crystal & case & theory & remark & minimum segregation energy over all sites, relative to the most stable bulk Ir site (negative if bound) [eV] \\
\hline
Ti at the Σ9 (114)[1-10] symmetric tilt grain boundary in fcc Ir & 0.8 solute atoms per nm² & GGA-PBEsol & the same calculation in r2SCAN missed its lab check; a lower structure may exist & -0.44 \\